- Mg3HgTe4 (P-43m, cubic), at 2 GPa: B1WC calculated energy band gap 2.13 eV
- TaW2Mo (Immm, orthorhombic), at 4 GPa: r2SCAN+D3(BJ)-ATM+SOC mean atomic volume 15.9 Å³/atom
- LaZnGaAl2 (Imm2): MS2 DOS near EF (about ±0.2 eV) 0.277 states/eV per atom
- V6AlSb (Pm-3, cubic): OFR2 DOS near EF (about ±0.2 eV) 1.605 states/eV per atom